Compound, Symmetry, System, Method, Result
ZnK₄AsP, R3m, "cesium at the potassium position (next to 3 As, 6 K and 1 P), on 1 of 16 sublattice sites", HSE06@PBE, computed widest DOS gap near the Fermi level E_F 1.450 eV; computed highest occupied to lowest unoccupied eigenvalue gap 1.450 eV
AlTi₈Sb₂ (100), C2/m, 13.3 Å thick layer, HISS, DOS near E_F (about ±0.2 eV) 0.691 states/eV per atom
delafossite CuYO₂, R3̄m, "manganese at the copper position, on 1 of 7 sublattice sites", WC, total spin magnetic moment of the cell 4 μB; largest atomic spin magnetic moment 3.960 μB
Mo₃TaS₄Se₄, P1, "phosphorus at the selenium position (site 3 of 4), on 1 of 8 sublattice sites", rVV10, DOS near E_F (about ±0.4 eV) 0.456 states/eV per atom